According to PET-MAD-S 1.6 (machine-learned potential), PbHg2MgTe2S2 [C2] has a heat of formation of -0.51 eV atom⁻¹.